Computed values

Crystal	Space group	Case	Functional	Result
rhombohedral Ba3Be3As2PH3	R3	+2.4% biaxial strain in the (10-10) plane	r2SCAN	mean in-plane stress, positive in tension 2.761 GPa
tetragonal CsHBr2	I4/mcm	-	HSE06	elastic constant C33 13.55 GPa; elastic constant C44 3.91 GPa; Poisson's ratio (Hill average) 0.294; longitudinal speed of sound in a polycrystal 2.114 km/s; transverse speed of sound in a polycrystal 1.141 km/s; elastic Debye temperature 114.8 K